Task: estimate the HSE06 result for Be₂Mg₄TeSe₂S₃ (#8).
Answer: average nearest-neighbor distance around Te (CN = 4) 2.574 angstrom and average nearest-neighbor distance around S (CN = 4) 2.382 angstrom

Q: What does PBEsol give for Zn₄SeTeS₂ (#8)?
A: The average nearest-neighbor distance around Te (CN = 4) is 2.560 angstrom and the average nearest-neighbor distance around S (CN = 4) is 2.362 angstrom.

Q: What does r2SCAN give for Hg₈S₆TeSe (#8)?
A: The average nearest-neighbor distance around Te (CN = 4) is 2.782 angstrom and the average nearest-neighbor distance around Se (CN = 4) is 2.678 angstrom.

Q: What does HSE06 give for CsKNa2TeSe (Pm)?
A: The average nearest-neighbor distance around Te (CN = 4) is 3.122 angstrom and the average nearest-neighbor distance around Se (CN = 4) is 2.985 angstrom.

Q: What does r2SCAN give for Mg4ZnSTe3Se (P1)?
A: The average nearest-neighbor distance around Te (CN = 4) is 2.758 angstrom.

Q: What does HSE06 give for Li₂Cd₂In₂Te₅Se (#1)?
A: The average nearest-neighbor distance around Te (CN = 4) is 2.816 angstrom.

Q: What does HSE06 give for Cd₂Zn₄STe₅ (#8)?
A: The average nearest-neighbor distance around Te (CN = 4) is 2.701 angstrom.

Task: estimate the r2SCAN result for CdHgZn₆TeSe₇ (#8).
Answer: average nearest-neighbor distance around Te (CN = 4) 2.606 angstrom and average nearest-neighbor distance around Se (CN = 4) 2.526 angstrom

Task: estimate the HSE06 result for CdZn2STeSe (Cm).
Answer: average nearest-neighbor distance around Te (CN = 4) 2.657 angstrom and average nearest-neighbor distance around Se (CN = 4) 2.517 angstrom

Task: estimate the PBEsol result for BeZnTeS (#8).
Answer: average nearest-neighbor distance around Te (CN = 4) 2.505 angstrom and average nearest-neighbor distance around S (CN = 4) 2.260 angstrom

Task: estimate the r2SCAN result for Cd₅STe₃Se (#6).
Answer: average nearest-neighbor distance around Te (CN = 4) 2.809 angstrom and average nearest-neighbor distance around Se (CN = 4) 2.680 angstrom

Q: What does r2SCAN+D3(BJ) give for TiTe₃ (#11)?
A: The average nearest-neighbor distance around Te (CN = 4) is 2.924 angstrom.

Q: What does HSE06 give for Cu₂HgSiTe₃S (#8)?
A: The average nearest-neighbor distance around Te (CN = 4) is 2.640 angstrom and the average nearest-neighbor distance around S (CN = 4) is 2.401 angstrom.

Task: estimate the HSE06 result for Y2TeSe2 (C2/m).
Answer: average nearest-neighbor distance around Te (CN = 4) 3.060 angstrom

Task: estimate the HSE06 result for Mg₂Zn₈Se₈TeS (#5).
Answer: average nearest-neighbor distance around Te (CN = 4) 2.612 angstrom and average nearest-neighbor distance around S (CN = 4) 2.380 angstrom

Task: estimate the PBEsol result for Zn₈S₆TeSe (#6).
Answer: average nearest-neighbor distance around Te (CN = 4) 2.535 angstrom and average nearest-neighbor distance around Se (CN = 4) 2.414 angstrom